First-principles data

Within r2SCAN+rVV10//rev-vdW-DF2, the reaction Ir(MeCp)(cod)* → Ir(cyclo[CCH2CH2CHCHCH2CH2CH])(MeCp)* + H* on Ir(211) precovered with 1.1 (MeCp) per nm² (1.82 nm² cell, cod: 1,5-cyclooctadiene) (remark: the same calculation in rev-vdW-DF2 missed its lab check on clean surfaces' barriers; it binds differently on the clean surface) is found to have an energy of the transition state less that on the clean surface, both relative to the gas of 0.55 eV.

Within optB88-vdW//rev-vdW-DF2, the reaction MoCp2Cl2* → MoCpCl2* + (Cp)* on Mo(110) precovered with 9.1 NH per nm² (1.75 nm² cell) (remark: the same calculation in rev-vdW-DF2 missed its lab check on clean surfaces' barriers; the layer has a lower arrangement that the search missed; the layer rearranges into a higher form than its reference, and a lower one may exist; the clean surface's value is doubtful; the clean surface was searched harder than the layer; only an estimate, as no saddle converged; it binds differently on the clean surface) is found to have an energy of the transition state less that on the clean surface, both relative to the gas of 2.25 eV.

the reaction Ru(C2H5)Cp(CO)2* → Ru(C2H5)(CO)2* + (Cp)* on Ru(0001) precovered with 1.9 (Cp) per nm² (1.59 nm² cell) was studied in optB88-vdW//rev-vdW-DF2 (remark: the same calculation in rev-vdW-DF2 missed its lab check on clean surfaces' barriers; DFT didn't follow the whole path; the clean surface's value is doubtful; it binds differently on the clean surface), where its energy of the transition state less that on the clean surface, both relative to the gas equals 0.37 eV.

Within rev-vdW-DF2, the dissociation of adsorbed CH3CH2I into adsorbed CH2CH2I and H on Rh(111) with 1.9 preadsorbed Cp ligands per nm² (1.57 nm² cell) (remark: this method missed its lab check on clean surfaces' barriers; only an estimate, as no saddle converged; the clean surface's cell may differ in width; further bonds break past the saddle) is found to have an energy of the transition state less that on the clean surface, both relative to the gas of 0.78 eV.

Si2Cl6* → 2 SiCl3* on Si-terminated C54 TiSi2(111) with 8.8 CH3/nm² preadsorbed (1.36 nm² cell) was studied in RPBE//rev-vdW-DF2 (remark: the surface itself rearranges; the layer rearranges into a higher form than its reference, and a lower one may exist; may include a further rebuilding of the surface; only an estimate, as no saddle converged; the clean surface's value is doubtful), where its energy of the transition state less that on the clean surface, both relative to the gas equals 5.30 eV.

the reaction Si2H6* → 2 SiH3* on Co/Si-terminated CoSi(100) precovered with 3.4 CO per nm² (1.17 nm² cell) was studied in RPBE//rev-vdW-DF2 (remark: the clean surface's value is doubtful), where its energy of the transition state less that on the clean surface, both relative to the gas equals 0.07 eV.

the reaction H2* + Cl* → HCl* + H* on Si-terminated CoSi2(111) precovered with 9.9 Cl per nm² (1.12 nm² cell) was studied in RPBE//rev-vdW-DF2 (remark: the layer has a lower arrangement that the search missed; the barrier may be too high, as the path starts above the reactants' lowest state; may include a further rebuilding of the surface; it binds differently on the clean surface), where its energy of the transition state less that on the clean surface, both relative to the gas equals 2.30 eV.

the reaction SiH3CH3* → CH3* + SiH3* on Si-terminated NiSi2(111) precovered with 5.2 CH3 per nm² (1.15 nm² cell) was studied in RPBE//rev-vdW-DF2 (remark: it binds differently on the clean surface), where its energy of the transition state less that on the clean surface, both relative to the gas equals 0.62 eV.

H transfer to the surface (Si3H8* → SiH3SiH2SiH2* + H*) on the Si-terminated NbSi2(10-12) slab with a preadsorbed F layer of 16.3 atoms nm⁻² (1.53 nm² cell) was studied in RPBE//rev-vdW-DF2 (remark: the layer has a lower arrangement that the search missed; the barrier may be far too high, as the path may not begin at the reactant's lowest pose; the surface itself rearranges; counts from the reactant's rearranged layer; the top may be too high, as its layer is in a higher form than the reactant's; may include a further rebuilding of the surface; it binds differently on the clean surface), where its energy of the transition state less that on the clean surface, both relative to the gas equals 3.18 eV.

Within rev-vdW-DF2, the reaction SiH3CH3* → CH3* + SiH3* on Si-terminated tetragonal MoSi2(112) precovered with 3.6 (Cp) per nm² (1.65 nm² cell) (remark: this method missed its lab check on clean surfaces' barriers; the barrier may be too high, as the path starts above the reactants' lowest state; the layer rearranges into a higher form than its reference, and a lower one may exist; the search may have missed a lower arrangement of the layer; the clean surface was searched harder than the layer; the clean surface's cell may differ in width; it binds differently on the clean surface) is found to have an energy of the transition state less that on the clean surface, both relative to the gas of 1.32 eV.